First-principles data

The ligand transfer O* + SF4 → O-SF3* + F*, which hands F to a top Hf atom (originally bonded to 6 O) on bare monoclinic HfO2(-111) (1.31 nm² cell) was studied in r2SCAN+rVV10, where its length of the new F-Hf bond in the product equals 1.95 Å and its length of the new S-O bond in the product equals 1.70 Å.
Within DFT-LDA, polar orthorhombic (Pca2_1) Hf0.5Zr0.5O2, Gd on 3.12% of cation sites, Ga on 3.12% of cation sites, compensating O vacancies on 1.56% of O sites (stress-free, one Hf15Zr15GdGaO63 SQS, homogeneous ferroelectric reversal along the tetragonal-mediated path) (remark: not checked against measurements) is found to have an energy of the reversed state relative to the start, with the dopants left in place of 21.6 meV per formula unit and a spontaneous polarization (half the charge switched along c) of 49.6 μC/cm².
Within r2SCAN (VASP), interstitial H at the intrinsic stacking fault on (111) in Al (Fm-3m) (remark: not checked against measurements) is found to have a segregation energy (on the lowest site in the fault, negative if bound) of -0.036 eV and a segregation energy (on the lowest site near the fault, negative if bound) of -0.042 eV.
Within HSE06 + Boltzmann transport with a constant mean free path, Mo2OsB2 (Pnnm) (structure optimized with r2SCAN, axes chosen so that b > a > c) (remark: the same calculation in r2SCAN missed its lab check) is found to have an ordinary weak-field Hall coefficient at 295 K (negative if electron-like) (field along a) of -2.75 ×10⁻¹⁰ m³/C, an ordinary weak-field Hall coefficient at 295 K (negative if electron-like) (field along b) of -0.239 ×10⁻¹⁰ m³/C, an ordinary weak-field Hall coefficient at 295 K (negative if electron-like) (field along c) of -0.444 ×10⁻¹⁰ m³/C and an ordinary weak-field Hall coefficient at 295 K (negative if electron-like) (averaged over directions) of -1.14 ×10⁻¹⁰ m³/C.